At the optB88-vdW//r2SCAN+rVV10 level, the reaction Ru(Et-chd)* + H2 → Ru(H2)* + Et-chd (with the co-reactant's H-H bond parted) on amorphous Ta2O5 with 4.7 OH per nm², carrying the product of Ru(PhEt)(Et-chd) → RuC8H12* + C8H10* (and then C8H10 leaves to the gas) (simulation cell cross-section 1.27 nm²) (remark: not checked against measurements; a barrierless path may exist; a higher saddle may lie on the way; a lower path may exist; includes a rearrangement of the surface; one patch of a glass that a learned potential made; the precursor's own reaction is doubtful; the slab has a lower form) shows an E_a from the adsorbed state of 1.33 eV. According to rev-vdW-DF2//r2SCAN+rVV10, the reaction Ru(chd)(CO)3 → Ru(chd)(CO)2* + CO* (Ru(chd)(CO)3 = tricarbonyl(1,3-cyclohexadiene)ruthenium) on clean Pt(111) surface (simulation cell cross-section 1.07 nm²) (remark: r2SCAN+rVV10 missed its lab check on barriers; a higher saddle may lie on the way; an unconfirmed saddle; its electronic state is in doubt; the adsorbed molecule has a nearly broken bond) has an E_a from the adsorbed state of 0.12 eV.